Calculated properties

Crystal  Case  Functional  ∠(Cl–Sc–O)_max [degrees]
gaseous ScCl3(OMe2)⁻  doublet, anion of: trichloro(dimethyl ether)scandium  ωB97X-D3(BJ)  130